| Compound | Space group | System | Functional | Remark | Result |
|---|---|---|---|---|---|
| monoclinic HfO2 | P21/c | Sn on Hf's site next to interstitial H, charge -1, C1 symmetry | RPBE at r²SCAN's lattice | - | average distance between the defect H atom and 2 neighboring Hf atoms 2.027 Å |
| gas-phase dissociative electron attachment e⁻ + ZrCp(OH)3 → ZrCp(OH)2 + OH⁻ | - | - | ωB97M-V//ωB97X-D3(BJ) | not checked against measurements | 0 K thermochemical threshold energy 3.33 eV |
| aqueous-phase H3O⁺-promoted hydrolysis of the Si–N linkage in a Si(OSiH3)(NH2)2-NHSiH3 cluster representing silicon oxynitride | - | 3 further explicit waters, etchant at 1 mol/L, associative path | B3LYP-D4/C-PCM | this method missed its lab check; probably overstates the barrier, as another protonated group would leave first; ωB97M-V's Si-N barriers are far below those from measured etch rates | rise in G at 25 °C evaluated between the same two points as the ωB97M-V barrier 57.8 kJ/mol |
| gaseous Ir(PF3) | - | name: (trifluorophosphine)iridium | r²SCAN-D4//ωB97X-D3(BJ) | not checked against measurements; includes a large, rough spin-orbit shift | E(neutral) − E(anion) with both at the neutral equilibrium geometry 1.03 eV |